First-principles data

trigonal B3P2As (#156) by rSCAN => conduction-band effective mass 0.30 m₀
monoclinic Ag3InP2O8 (#12) by DFT (PBEsol) => conduction-band effective mass 0.45 m₀
SnHg3S4 (P-43m) by HISS => conduction-band effective mass 0.54 m₀
monoclinic CdZn4Se3Te2 (#8), +1.6% biaxial strain in the (001) plane, other dimensions held by DFT (LDA) => conduction-band effective mass 0.05 m₀